Simulation summary

* reaction Ru(EtCp)2* → Ru(cyclo[C(CH2CH2)CHCHCHCH])(EtCp)* + H* on Al/Ru-terminated RuAl(110): optB88-vdW//rev-vdW-DF2 (remark: this method puts whole depositions too far uphill; an adsorbate's ring lies on the surface, and has nearly left its metal) reaction energy relative to isolated adsorbed species, without coadsorbate interactions -1.18 eV
* RhAl in Pm-3m, W migration by the vacancy mechanism, on Rh's site, paired with a vacancy of Rh: optB86b-vdW on r²SCAN geometries (remark: not checked against measurements; activation energies built on it missed their lab check) barrier to long-range 3D migration 3.58 eV, highest saddle-point energy for solute jumps, relative to the most stable solute–vacancy pair 3.58 eV
* Mg/W co-doped orthorhombic Pbcn HfO2 with 6.25% Mg and 6.25% W on the cation sites, stress-free, one quasi-random Hf28Mg2W2O64 cell: r²SCAN+rVV10 (remark: not checked against measurements) min(apc, bpc, cpc) 4.875 Å, second-longest pseudocubic lattice parameter 5.187 Å, long-axis lattice parameter of the pseudocubic cell 5.704 Å
* Mo3Si in Pm-3n, N interstitial defect (N_i), most stable site, N next to 1 Si and 2 Mo, N taken from N2 gas: RPBE on rescaled r²SCAN geometries (remark: not checked against measurements) heat of solution without zero-point correction 2.60 eV, energy of solution corrected for zero-point vibrations using r2SCAN frequencies 2.64 eV
* the reaction Mo(PF3)6* → Mo(PF3)5* + PF3* on Si-terminated tetragonal MoSi2(112) precovered with 1.2 N(CH3)2 per nm², 1.65 nm² cell: RPBE//rev-vdW-DF2 (remark: the reactant is unbound in this method, so this means little) forward barrier Ea,fwd, referenced to the adsorbed reactant 1.52 eV
* wurtzite GaN in P63mc, Al on Ga's site next to a vacancy of Ga, net spin 2 μB at charge +1 and 3 μB at charge 0, in a metastable form at charge +1: HSE06 (remark: may be a broken-symmetry spin state; the spin is unsure) offset ΔQ of the potential energy curve minima for charge states +1 and 0 1.49 amu^½ Å, maximum atomic displacement between charge states +1 and 0 0.14 Å
* 2×2 adatom structure of clean Si(111), reaction H2S(g) → SH* + H* (dissociative adsorption; SH goes to the Si adatom and H to the Si rest atom) at an adatom and the nearest rest atom (bare Si and bare Si), 1.54 nm² cell: HSE06-D3(BJ)//r²SCAN+rVV10 (remark: r2SCAN+rVV10 missed its lab check on barriers) Ea from the adsorbed state 0.01 eV, ΔE‡ measured from the infinitely separated reactants -0.47 eV, barrier for the reverse reaction 1.96 eV
* diamond(111) with one H on each top C atom, etch step (*C)3CH + HCl(g) → (*C)2CHCl + *CH (HCl breaking the C-C back bond), 0.88 nm² cell: HSE06-D3(BJ)//r²SCAN+rVV10 (remark: its k-points omit Γ, so the gap may be too wide) calculated thin-slab energy gap before the reaction step, taking surface states into account 3.75 eV, slab HOMO energy vs. vacuum before the reaction step -4.41 eV, slab LUMO energy vs. vacuum before the reaction step -0.66 eV